Computed values

r2SCAN+rVV10 predicts that α-Hg3S2Cl2 in No. 199 has a distance to the next valence band of 0.00 eV.

r2SCAN predicts that PbReO4Cl in Pmn21 has a distance to the next valence band of 0.14 eV.

r2SCAN+rVV10 predicts that trigonal K3BiAs6Se12 in No. 147 has a distance to the next valence band of 0.18 eV.

r2SCAN+rVV10 predicts that orthorhombic RbNa(NH2)2 in No. 62 has a distance to the next valence band of 0.00 eV.

r2SCAN+rVV10 predicts that triclinic C24H42Br2N2S2Si2 in No. 2 has a distance to the next valence band of 0.83 eV.

r2SCAN+rVV10 predicts that monoclinic K2HfBr4Cl2 in No. 12 has a distance to the next valence band of 0.13 eV.

r2SCAN+rVV10 predicts that monoclinic Tl2HI2 in No. 12 has a distance to the next valence band of 0.01 eV.

r2SCAN+rVV10 predicts that Cs4AuICl2 in I4/mmm has a distance to the next valence band of 1.01 eV.

r2SCAN+rVV10 predicts that rhombohedral PtBr3 in No. 148 has a distance to the next valence band of 0.00 eV.

r2SCAN+rVV10 gives RuC4O4I2 in C2/c a distance to the next valence band of 0.00 eV.

r2SCAN+rVV10 gives monoclinic Cs2Li2BaBr6 in No. 12 a distance to the next valence band of 0.06 eV.

r2SCAN predicts that YSi4B18C in C2/m has a distance to the next valence band of 0.00 eV.

r2SCAN gives fluoride garnet Na3Li3In2F12 a distance to the next valence band of 0.00 eV.

r2SCAN gives triclinic NaC4N3 in No. 2 a distance to the next valence band of 0.00 eV.

r2SCAN gives triclinic Cs6Bi4O9 in No. 2 a distance to the next valence band of 0.01 eV.

r2SCAN gives monoclinic Th3As2N2 in No. 12 a distance to the next valence band of 0.15 eV.

r2SCAN+rVV10 gives monoclinic BaSb2S4 in No. 9 a distance to the next valence band of 0.06 eV.

r2SCAN predicts that monoclinic Na6H5Cl in No. 12 has a distance to the next valence band of 0.07 eV.

r2SCAN+rVV10 predicts that monoclinic C15H18ClNO in No. 4 has a distance to the next valence band of 0.00 eV.

r2SCAN predicts that triclinic Pb5Zr4TiO15 in No. 1 has a distance to the next valence band of 0.07 eV.

r2SCAN gives Sr6Mg7H26 in C2/m a distance to the next valence band of 0.33 eV.

r2SCAN+rVV10 predicts that C8H12N2O3 in P21 has a distance to the next valence band of 0.03 eV.

r2SCAN gives tetragonal KLiAgPS4 in No. 82 a distance to the next valence band of 0.67 eV.

r2SCAN gives monoclinic BaSr(CO3)2 in No. 15 a distance to the next valence band of 0.30 eV.

r2SCAN+rVV10 predicts that 3R-MoSe2 has a distance to the next valence band of 1.57 eV.

r2SCAN predicts that LiHgGaF6 in P-31c has a distance to the next valence band of 0.00 eV.

r2SCAN+rVV10 predicts that monoclinic Rb2BaZn2Se4 in No. 12 has a distance to the next valence band of 0.13 eV.

r2SCAN gives monoclinic Tb2DyYN4 in No. 10 a distance to the next valence band of 0.00 eV.

r2SCAN predicts that monoclinic LiAs in No. 14 has a distance to the next valence band of 0.00 eV.

r2SCAN gives tetragonal Sc2MoO6 in No. 136 a distance to the next valence band of 0.23 eV.

r2SCAN predicts that orthorhombic Sc3AlSe6 in No. 36 has a distance to the next valence band of 0.18 eV.

r2SCAN gives Li3GaAl2O6 in C2/m a distance to the next valence band of 0.18 eV.